Simulation summary

Calculations on lead protactinium molybdenum oxide (Pb₂PaMoO₆) [C2/m, No. 12] with HSE06 yield a theoretical band-gap energy of 1.09 eV.

With r2SCAN+rVV10, we obtain for lanthanum tin antimonide (La₄SnSb₂) [I4̄2d, No. 122] a theoretical band-gap energy of 0.00 eV.

With GW (G₀W₀@r2SCAN), we obtain for Bi2MoO6 [Pca21] a theoretical band-gap energy of 3.62 eV. In experiments on Bi2MoO6 (Pca21), the optical gap is 2.66 eV (powder, microspheres, Tauc plot).

With HSE06, we obtain for C₅H₄O₂ [Pna2₁, No. 33] a theoretical band-gap energy of 4.01 eV.

With HSE06, we obtain for silver zinc indium telluride (AgZn₂InTe₄) [I4̄2m, No. 121] a theoretical band-gap energy of 1.53 eV.

With HSE06, we obtain for CsCmSe₂ [R3̄m, No. 166] a theoretical band-gap energy of 2.59 eV.

With HSE06, we obtain for rubidium yttrium neptunium oxide (Rb₂YNpO₆) [Fm3̄m, No. 225] a theoretical band-gap energy of 3.05 eV.

Calculations on Y4PdAl [C2/c] with r2SCAN yield a theoretical band-gap energy of 0.00 eV.

Calculations on RbPSe₂S [Immm, No. 71] with HSE06 yield a theoretical band-gap energy of 2.00 eV.

Calculations on Sc₂HfNi₃ intermetallic [Cmmm, No. 65] with r2SCAN yield a theoretical band-gap energy of 0.00 eV.

Calculations on C₉H₈N₄ [P4₂/n, No. 86] with HSE06 yield a theoretical band-gap energy of 7.37 eV.

Calculations on hafnium selenide (Hf₄Se) [I4̄2d, No. 122] with r2SCAN yield a theoretical band-gap energy of 0.00 eV.

Calculations on VAsO₂ [C2/m, No. 12] with HSE06 yield a theoretical band-gap energy of 0.00 eV.

With r2SCAN, we obtain for Ag₆Sn intermetallic [R3̄m, No. 166] a theoretical band-gap energy of 0.00 eV.

With HSE06, we obtain for Na₂InAsTe₄ [P2/m, No. 10] a theoretical band-gap energy of 0.52 eV.

With HSE06, we obtain for Ba4AgTlI2 [P2/m] a theoretical band-gap energy of 0.00 eV.

With HSE06, we obtain for Fe₃(PO₄)₂(OH)₃ [Pbcn, No. 60] a theoretical band-gap energy of 3.51 eV.

With HSE06, we obtain for iron tantalum sulfide (Fe₃Ta₂S₈) [Pbam, No. 55] a theoretical band-gap energy of 0.69 eV.

With HSE06, we obtain for CaAgSeI [R-3m] a theoretical band-gap energy of 2.50 eV.

With HSE06, we obtain for ordered Cs₀.₅Li₀.₅ClF₄ [C2/m, No. 12] a theoretical band-gap energy of 5.23 eV.

Calculations on Na6Co(SO4)4·4H2O [P-1] with HSE06 yield a theoretical band-gap energy of 5.11 eV.

With HSE06, we obtain for lithium strontium iron nitride (LiSr₂Fe₂N₃) [C2/c, No. 15] a theoretical band-gap energy of 1.45 eV.

With HSE06, we obtain for radium lutetium plutonium oxide (Ra₂LuPuO₆) [Fm3̄m, No. 225] a theoretical band-gap energy of 3.02 eV.

Calculations on FeAuBr₃Cl [P1, No. 1] with r2SCAN+U+rVV10 yield a theoretical band-gap energy of 1.25 eV.